With r2SCAN+rVV10, we obtain for a surface Ru atom (bonded to 2 O and 9 Ru, and to Ti of the adsorbate; 1.3 Å below the adsorbate-free surface's top heavy atom) beside the adsorbed product of the step TiCl4 → TiCl3* + Cl* on O(2×2)/Ru(0001) surface with hcp-site O at 1/4 ML coverage (adsorbate coverage of 0.99 per nm²) (remark: the product may have lower forms) a shortest bond length Ru-O of 2.15 Å, a longest bond length Ru-O of 2.22 Å, a shortest bond length Ru-Ru of 2.53 Å, a longest bond length Ru-Ru of 2.80 Å and a bond length Ru-Ti (to the adsorbate) of 2.66 Å.